First-principles data

1. ZnMg3O4 (Cmmm), magnesium interstitial: r2SCAN with HSE06 band edges (remark: further charges may be stable) number of unpaired electrons per defect of charge +2 0.00, number of unpaired electrons per defect of charge +1 1
2. CdGeN2 (cadmium germanium nitride) (Pna2_1), vacancy on the germanium sublattice: r2SCAN with HSE06 band edges number of unpaired electrons per defect of charge +2 0.00, number of unpaired electrons per defect of charge +1 1, number of unpaired electrons per defect of charge 0 0.00
3. MgHg2S3 (Cmc21), Fe on Mg's site: r2SCAN+rVV10 with HSE06 band edges (remark: further charges may be stable) number of unpaired electrons per defect of charge +1 5, number of unpaired electrons per defect of charge 0 4
4. tetragonal LaOF (P4/nmm), La vacancy: r2SCAN with HSE06 band edges number of unpaired electrons per defect of charge +1 0.00, number of unpaired electrons per defect of charge 0 1, number of unpaired electrons per defect of charge -1 0.00, number of unpaired electrons per defect of charge -2 1, number of unpaired electrons per defect of charge -3 0.00